First-principles data

Y₇In₂Se₃ in C2/m by DFT-r2SCAN -> unit-cell edge length a 6.665 Å, b-axis lattice constant 11.54 Å, c lattice constant 8.789 Å, calculated density 5.528 g/cm3, mean NN distance 2.927 Å, conventional-cell β 104.7 °
NbAl3 in Pm-3m by DFT-r2SCAN -> unit-cell edge length a 3.970 Å, calculated density 4.615 g/cm3, mean NN distance 2.807 Å, shortest distance between aluminum and a neighbouring atom 2.807 Å [experiment: NbAl3 (I4/mmm): density = 4.54 g/cm³]
CuGaOSe in P3m1 by DFT-r2SCAN -> unit-cell edge length a 3.644 Å, c lattice constant 5.920 Å, calculated density 5.568 g/cm3, mean NN distance 2.036 Å, d_min(Se–first shell) 2.376 Å, largest Se–ligand distance in the first coordination shell 2.432 Å
RuCoNiSi₆ in Imm2 by DFT-r2SCAN -> unit-cell edge length a 3.777 Å, b-axis lattice constant 5.557 Å, c lattice constant 11.48 Å, calculated density 5.338 g/cm3, mean NN distance 2.319 Å, d_min(Si–first shell) 2.300 Å
ordered Sc₀.₆In₀.₂Ga₀.₂N in Imm2, biaxially strained by -4.5% in the (001) plane by DFT-HSE06 -> unit-cell edge length a 3.018 Å, b-axis lattice constant 4.315 Å, c lattice constant 16.19 Å, calculated density 6.133 g/cm3, mean NN distance 2.149 Å, d_min(Ga–first shell) 2.111 Å
Co₃Ni in P6̄m2, biaxially strained by +0.5% in the (0001) plane by DFT-PBEsol -> unit-cell edge length a 2.474 Å, c lattice constant 7.950 Å, calculated density 9.276 g/cm3, mean NN distance 2.444 Å, d_min(Ni–first shell) 2.454 Å, largest Ni–ligand distance in the first coordination shell 2.474 Å
Nb2WTa5 in Imm2 by DFT-r2SCAN -> unit-cell edge length a 3.279 Å, b-axis lattice constant 4.629 Å, c lattice constant 18.68 Å, calculated density 14.93 g/cm3, mean NN distance 2.818 Å
ordered AgCNTe₀.₇₅S₀.₂₅ in Pm by DFT-PBEsol -> unit-cell edge length a 7.423 Å, b-axis lattice constant 4.481 Å, c lattice constant 11.54 Å, calculated density 4.114 g/cm3, mean NN distance 1.611 Å, conventional-cell β 91.86 °
Hf₂TaCo₉ in R3̄m, biaxially strained by +1.5% in the (0001) plane by DFT-r2SCAN -> unit-cell edge length a 4.749 Å, c lattice constant 22.98 Å, calculated density 11.86 g/cm3, mean NN distance 2.422 Å, d_min(Ta–first shell) 2.742 Å, largest Ta–ligand distance in the first coordination shell 3.148 Å
Mg₂Sc₂Pt₃ in R3̄m, biaxially strained by -3% in the (0001) plane by DFT-r2SCAN -> unit-cell edge length a 4.441 Å, c lattice constant 22.20 Å, calculated density 9.510 g/cm3, mean NN distance 2.689 Å, d_min(Pt–first shell) 2.654 Å, largest Pt–ligand distance in the first coordination shell 3.120 Å
LaCoIr in Imma by DFT-r2SCAN -> unit-cell edge length a 5.210 Å, b-axis lattice constant 5.470 Å, c lattice constant 7.339 Å, calculated density 12.39 g/cm3, mean NN distance 2.751 Å, d_min(Ir–first shell) 2.633 Å
NbWCN in Pm, biaxially strained by -0.5% in the (001) plane by DFT-r2SCAN -> unit-cell edge length a 5.403 Å, b-axis lattice constant 3.156 Å, c lattice constant 6.001 Å, calculated density 9.826 g/cm3, mean NN distance 1.983 Å, d_min(W–first shell) 1.943 Å